First-principles data

HSE06 + spin-orbit coupling run on TaLi3O4 (space group #13), electrons finished: peak relaxation-time-normalized power factor at 300 K = 11 ×10¹⁰ W/(m K² s), peak relaxation-time-normalized power factor at 600 K = 17 ×10¹⁰ W/(m K² s), peak relaxation-time-normalized power factor at 900 K = 18 ×10¹⁰ W/(m K² s)
r²SCAN run on Ca3BCNCl2 (space group #62) finished: vibrational contribution to the free energy at 50 K = 62 meV atom⁻¹, vibrational contribution to the free energy at 100 K = 60 meV atom⁻¹, vibrational contribution to the free energy at 200 K = 48 meV atom⁻¹, vibrational contribution to the free energy at 298 K = 28 meV atom⁻¹, vibrational contribution to the free energy at 600 K = -73 meV atom⁻¹, vibrational contribution to the free energy at 1000 K = -262 meV atom⁻¹
r²SCAN + spin-orbit coupling run on α-NbO2 (space group #88) (remark: The undoped crystal's own electrons and holes change the coefficient by 10 μV/K or more up to 10¹⁹ per cm³ at 600 K and up to 10²⁰ at 900 K, and the second set's often at heavier doping and lower temperature too. Those values, of which some even have their sign reversed, hang on the gap, and on giving electrons and holes the same relaxation time. r2SCAN usually makes a gap too narrow. HSE06 gives these bands a gap of 1.49 eV; The holes are so heavy that they may hop rather than move in bands, which the calculation assumes) finished: a-axis electrical conductivity per relaxation time σ/τ of the undoped material at 600 K = 0.015 ×10¹⁸ per Ω m s, a-axis electrical conductivity per relaxation time σ/τ of the undoped material at 900 K = 0.23 ×10¹⁸ per Ω m s, ratio of c-axis electrical conductivity to relaxation time at 600 K without doping = 0.015 ×10¹⁸ per Ω m s, ratio of c-axis electrical conductivity to relaxation time at 900 K without doping = 0.22 ×10¹⁸ per Ω m s
r²SCAN run on double perovskite TiMgLa2O6 finished: vibrational contribution to the free energy at 50 K = 61 meV atom⁻¹, vibrational contribution to the free energy at 100 K = 60 meV atom⁻¹, vibrational contribution to the free energy at 200 K = 50 meV atom⁻¹, vibrational contribution to the free energy at 298 K = 33 meV atom⁻¹, vibrational contribution to the free energy at 600 K = -58 meV atom⁻¹, vibrational contribution to the free energy at 1000 K = -234 meV atom⁻¹
r²SCAN and r²SCAN+rVV10 run on BaSeF (space group #12) finished: ε∞ = 3.94, vibrational part of the static dielectric constant = 5.52, refractive index (RI) = 1.99, birefringence = 0.149, reflectivity below the band gap = 0.109, electronic polarisability = 8.55 Å³ per formula unit
r²SCAN run on C36 Laves phase Fe2Sc finished: percent a-axis strain at 1% volumetric strain = 0.33, % change in c per 1% change in cell volume = 0.33
r²SCAN run on GeRuS (space group #31), at 600 K finished: cutoff frequency for 50% of the phonon heat transport = 92 1/cm, cutoff frequency for 90% of the phonon heat transport = 184 1/cm
r²SCAN run on cubic RuSe2, at 600 K finished: 3rd-order/2nd-order force ratio in percent for thermal displacements with classical statistics = 15, 4ph percentage of the scattering rate of heat-carrying modes = 11, tunnelling contribution as a percentage of thermal conductivity = 2
r²SCAN+U run on MoInO4 (space group #14) finished: In a-axis RMS displacement at 298 K = 0.075 Å, root mean square displacement (RMSD) of In along the crystallographic b axis at 298 K = 0.064 Å, root-mean-square displacement of indium along the c axis at 298 K = 0.069 Å, Mo a-axis RMS displacement at 298 K = 0.060 Å, root mean square displacement (RMSD) of Mo along the crystallographic b axis at 298 K = 0.058 Å, root-mean-square displacement of molybdenum along the c axis at 298 K = 0.058 Å
r²SCAN run on Zn3As2O6 (space group P21/c), at 300 K finished: 3rd-order/2nd-order force ratio in percent for thermal displacements with classical statistics = 17, 4ph percentage of the scattering rate of heat-carrying modes = 25, tunnelling contribution as a percentage of thermal conductivity = 20
r²SCAN+rVV10 and r²SCAN run on SiSeS (space group #46) finished: maximum e33 over all directions = 0.02 C/m2, hydrostatic d coefficient magnitude = 0.6 pC/N, largest electromechanical coupling k_t² = 0.1 %, peak electromechanical coupling k² of the shear thickness mode = 0.2 %, largest effective transverse piezoelectric coefficient of a clamped film = 0.03 C/m2, largest piezoelectric energy harvesting (PEH) figure of merit = 0.02 GPa
r²SCAN run on HgZnS2 (space group Pmn21) finished: position of the strongest Raman peak = 260 1/cm, percent area of the most intense Raman band = 21, Raman scattering efficiency S of the strongest mode = 560 ×10⁻⁹ per cm per sr, total Raman efficiency S_tot = 2700 ×10⁻⁹ per cm per sr, mean ε∞ = 7.09